In2CS (P3m1), Ti substituting for In (4-fold site), under +1% of biaxial strain in the (0001) plane (on the ordered crystal's own axes), 1 in 18 | WC | largest spin moment on one atom: 0.727 μB